Calculated properties

When Nb_{Zr} in ordered Zr0.5Ti0.5F3 (R-3m, No. 166) (1 out of 4) is calculated with DFT (LDA) (remark: doubtful: the run may have ended in a false, metastable or unconverged electronic or spin state), the D(E) averaged from about 0.4 eV below to about 0.4 eV above EF is 0.547 states/eV per atom, the spin polarization around the Fermi energy is 3.25 % and the net spin magnetic moment per cell is 0.281 μ_B.

When P_{As} in AsSr2 (I4/mmm, No. 139) (1 out of 10) is calculated with r2SCAN+D3(BJ)-ATM (remark: doubtful: it includes the strain energy of another functional's geometry), the substitution energy E_sub is 0.3 eV.

We ran DFT (LDA) on Pb_{Mo} (14-fold site) in Cr3Mo4 (Cmmm, No. 65) (1 out of 16) (remark: doubtful: it includes the strain energy of another functional's geometry) and found that its substitution energy E_sub is 2.1 eV.

We ran DFT (r2SCAN) on magnesium orthogermanate (Mg2GeO4) (Pbam, No. 55) and found that its computed min. direct gap is 4.220 eV. Measurements on Mg2GeO4 (spinel, Fd-3m) find an optical gap of 5.1 eV (film, spectroscopic ellipsometry).

We ran hybrid DFT (HSE06) on GeOSc (P4/nmm, No. 129) and found that its D(E) averaged from about 0.2 eV below to about 0.2 eV above EF is 0.159 states/eV per atom.

When Si_{Ga} in C3Ga2Ti5 (R-3m, No. 166) (1 out of 8) is calculated with DFT (r2SCAN), the D(E) averaged from about 0.4 eV below to about 0.4 eV above EF is 0.303 states/eV per atom.

When Al2GaHf3NiPd2 (Amm2, No. 38) is calculated with mBEEF, the D(E) averaged from about 0.2 eV below to about 0.2 eV above EF is 0.320 states/eV per atom.

We ran hybrid DFT (HSE06) on Al2Cu5V (Pmmm, No. 47) and found that its D(E) averaged from about 0.4 eV below to about 0.4 eV above EF is 0.163 states/eV per atom and its maximum spin magnetic moment on a single atom is 2.349 μ_B.

When the (10-10) face of AgMg6Pt2 (P-3m1, No. 164) (t_film = 4.0 Å) is calculated with r2SCAN+SOC, the computed E_gap is 0.0 eV.

When a neutral Se vacancy in NiSeO3 (Pnma) (40-atom cell) is calculated with DFT-PBEsol (remark: not the ground state; doubtful: the cell isn't fully relaxed), the computed E_LUMO − E_HOMO is 0.000 eV.

When S5Se2TeZr4 (Cm, No. 8) is calculated with LAK (remark: doubtful: it includes the strain energy of another functional's geometry), the mixing enthalpy with respect to Pm Zr2SeTe3 and Pm Zr2SeS3 is 7.664 meV/atom.

We ran DFT-PBEsol on Au_{Cu} in Ag2CoCu (Cm, No. 8) (1 out of 9) and found that its D(E) averaged from about 0.4 eV below to about 0.4 eV above EF is 0.702 states/eV per atom, its spin polarization around the Fermi energy is -58.41 %, its net spin magnetic moment per cell is 15.03 μ_B and its maximum spin magnetic moment on a single atom is 1.758 μ_B.